r²SCAN gives extra H atom at an interstitial site in an Pt(111)/a-HfO2/Pt(111) sandwich (1.9 Å from the electrode's outer plane at interface 1, 9.9×10¹³ per cm²) (remark: one site in one model; not checked against measurements) a defect formation energy at the electrode Fermi level, referenced to H2 molecules of -0.86 eV.
r²SCAN gives a H(i)-H(i) pair in 2H-tungsten disulfide (2H polytype, at the measured lattice, charge 0, C2h symmetry, local vibrational mode: the 5th highest of 5, a hindered rotation of H2, far from harmonic) (remark: may lie within the host's longitudinal optical band) a mode kinetic energy fraction on one of the two defect H atoms of 0.46, an E_kin(atom)/E_kin(mode) for the other of the two H atoms in the defect of 0.46 and a polar angle θ of the displacement relative to c (one H of the two in the defect) of 6 degrees.
B2GP-PLYP-D3(BJ)//ωB97X-D3(BJ) gives gaseous EtNH2 (name: ethylamine) an IE_v of 9.46 eV and an adiabatic ionization energy of 8.73 eV.
r2SCAN+rVV10 with PBEsol's Born charges and ε∞ gives the 4-formula-unit SrTiO3 perovskite supercell with 1 Ba substituted for Sr ((001) film at -3% biaxial strain, space group Cmm2, pseudocubic axes a ≤ b, single domain at 0 K and fixed strain) (remark: this method missed its lab check; for one orientation of the dopants; the cell is polar, so this may be a frozen ferroelectric's response; r2SCAN+rVV10 missed a lab check of how strain shifts anatase's soft mode; omits the quantum motion that keeps real SrTiO3 non-polar) a field-induced polarization perpendicular to the film at 1 MV/cm, for the softer field polarity of 2.99 μC cm⁻² and an energy-storage density W at 1 MV/cm normal to the film in the softer sense of 1.52 J/cm³.
ωB97M-V//ωB97X-D3(BJ) predicts that gaseous InCl(OEt) (name: chloro(ethoxo)indium) (remark: the ion is at best metastable) has a cation relaxation energy (E_relaxed − E_neutral geometry) of -1.06 eV.
r2SCAN+rVV10 predicts that polar orthorhombic (Pca21) Hf0.5Zr0.5O2 with Fe on 12.5% of the cation sites and compensating vacancies on 3.12% of the O sites (stress-free, one quasi-random Hf14Zr14Fe4O62 cell, single domain, axis 1 the long one and 3 along the polarization as counted from fluorite) (remark: not checked against measurements) has a C11 of 309 GPa, a C22 of 357 GPa, a C33 of 356 GPa, a C23 of 118 GPa, a C13 of 85 GPa and a C12 of 118 GPa.
r2SCAN+rVV10 gives tetragonal (P42/nmc) HfO2 doped with 6.25 at.% Ti (cation basis) (clamped to the polar phase's (001) plane at -2% biaxial strain, in its own lowest orientation, one quasi-random Hf30Ti2O64 cell) (remark: the tetragonal cell is distorted, and is tetragonal only on average) a cell volume per cation of 32.80 Å³ and a mean in-plane stress (tensile positive) of -5.6 GPa.
r2SCAN+rVV10 gives an In(Mo) center in 2H-molybdenum diselenide a shortest In–Se bond length, q = +1 of 2.68 Å, an off-center displacement of In (charge state +1) of 0.12 Å, a shortest In–Se bond length, q = -2 of 2.64 Å and an off-center displacement of In (charge state -2) of 0.08 Å.
LDA gives a parallel bilayer of SnS2 on GaS in AbbA BcA stacking (sites lettered from the bottom, anions in capitals, strained to a common lattice) (remark: not checked against measurements) an energy of the valence band top measured from the vacuum level above of -6.292 eV and an E_CBM − E_vac (top side) of -5.339 eV.
transition-state theory on r2SCAN+rVV10 predicts that the reaction Mo(PhEt)2 → C16H19Mo* + H* (by C-H scission; Mo(PhEt)2 = bis(ethylbenzene)molybdenum) at a full inhibitor layer of trimethoxy(propyl)silane (bound by Si(nPr)(OMe)3 → SiC5H13O2* + CH2O* + ½ H2; 2.0 per nm²) on clean Mo(110) (1.54 nm² cell, gas at 10 Pa) (remark: not checked against measurements; an unconfirmed saddle; with estimated vibrations) has an Arrhenius activation energy Ea with the adsorbed state as initial state, T = 250 °C of 0.91 eV, a log10(A / s⁻¹) for the reaction from the adsorbed state at 250 °C of 12.5, a log k (base 10, k in s⁻¹) for the surface reaction from the adsorbed state at 250 °C of 3.6, a log10 of the reverse rate constant in s⁻¹ at 250 °C of 1.7 and a log10 of the probability of reaction per gas-surface collision at 250 °C of -7.7.
ωB97M-V with measured sublimation enthalpies and rev-vdW-DF2's formation energy of the solid gives WSi2(s) formation via WCl5(g) + 13/2 SiHCl3(g) → WSi2(s) + 9/2 SiCl4(g) + 13/2 HCl(g) (remark: this method missed its lab check) an enthalpy change of the reaction at 298 K of -0.09 eV.
transition-state theory on r2SCAN-D4//PBE0-D3(BJ) gives the gas-phase reaction AlMe2Cl + NH3 → AlMeCl(NH2) + CH4 (remark: not checked against measurements; the barrier from the reactants' complex may be much higher) a log10 of the reaction frequency per molecule (s⁻¹) in 100 Pa of co-reactant at 200 °C of 2.4, a log10 of the reaction frequency per molecule (s⁻¹) in 100 Pa of co-reactant at 300 °C of 2.4 and a log10 of the reaction frequency per molecule (s⁻¹) in 100 Pa of co-reactant at 400 °C of 2.5.